Simulation summary

## monoclinic Co4Ni2Pt3 [C2/m, #12]
optB86b-vdW results
remark: doubtful: it includes the strain energy of another functional's geometry
energy of mixing from Ni2Pt and Co2Pt in the P-3m1 structure: -4.677 meV/atom